DFT results

| crystal | symmetry | case | functional | result |
|---|---|---|---|---|
| Sc3SiC | Pm-3m | wavelength: 365, thickness: 10 | r2SCAN | smallest principal value of ħω_p 3.15 eV; ratio of the two largest principal plasma energies (smaller/larger) 1; width of the transparency window above the lowest plasmon 0.18 eV; reflectivity R(λ = 365 nm) 49 %; localised surface plasmon Q factor (−ε_1/ε_2) for 365 nm light 0.00; L* 72 |
| EuIrZn2 | Cmcm | - | r2SCAN | net spin moment 0.00 μB per atom |
| CaSc2Te4 | C2/m | temperature: 300, bands: hse06, carriers: holes, doping: 19 | AMSET without the carriers' screening of phonons (r2SCAN's bands fitted to HSE06's, with spin-orbit coupling) | AMSET thermopower at room temperature for 10¹⁹ cm⁻³ hole doping 148 μV/K; AMSET-calculated p-type power factor maximized over carrier concentration at room temperature 3.0 μW/(cm K²); peak thermoelectric power factor (PF) for holes along the most favorable axis calculated with AMSET at room temperature 4.5 μW/(cm K²); p-type power factor anisotropy at room temperature (AMSET, best-axis peak over worst-axis value at the same doping) 4.0; maximum p-type thermoelectric figure of merit at room temperature (assumed κ_L) 0.08 |
| wolframite-type NiMoO4 | P2/c | - | HSE06 | cutoff MFP giving half of the total lattice thermal conductivity at room temperature by the BTE with the HSE06 hybrid functional 16.6 nm; HSE06-BTE ratio of four-phonon to total scattering for heat-conducting modes at room temperature 5.0 % |
| (10-11) γ-In2Se3 surface | P61 | - | r2SCAN | surface energy per unit area 0.35 J/m^2 |
| chalcopyrite BeSnP2 | - | - | ensemble Monte Carlo (on r2SCAN's valleys corrected by HSE06) | relative decrease in electron velocity between the peak-velocity field and twice that field 9 %; peak drift velocity v_p of electrons 1.167 10⁷ cm/s; applied field needed to bring electrons to 90% of their highest drift velocity 42 kV/cm; μ_e along the field (Monte Carlo) 510 cm2/V·s; ensemble-averaged electron energy at a field strength of 100 kV/cm 0.189 eV; electron ⟨v⟩ over the first 50 nm travelled at F = 100 kV/cm 1.34 10⁷ cm/s |
| CuNi4Se8 | F-43m | - | r2SCAN | formation enthalpy -0.32 eV per atom |
| Ti2Mn3Ge | P63/mmc | - | r2SCAN | CIELAB chroma 2; L* 78; a* (redness/greenness) 2; b* 1; smallest principal value of ħω_p 1.87 eV; ratio of the two largest principal plasma energies (smaller/larger) 0.71 |